gas-phase F-loss channel [CH3F]⁺ → [CH3]⁺ + F; ωB97M-V//ωB97X-D3(BJ) (remark: not checked against measurements); 0 K dissociation energy: 2.18 eV
gas-phase release of a singly charged fluorine cation from ZrF4⁺ to form ZrF3; ωB97M-V//ωB97X-D3(BJ) (remark: not checked against measurements); 0 K dissociation energy: 10.33 eV
anion dissociation (TeHF⁻ → TeF + H⁻, gas phase); ωB97M-V//ωB97X-D3(BJ) (remark: not checked against measurements); 0 K dissociation energy: 3.01 eV
gas-phase dissociation SiCl3(OtBu)⁻ → SiCl3⁻ + OtBu; ωB97M-V//ωB97X-D3(BJ) (remark: not checked against measurements); 0 K dissociation energy: 2.35 eV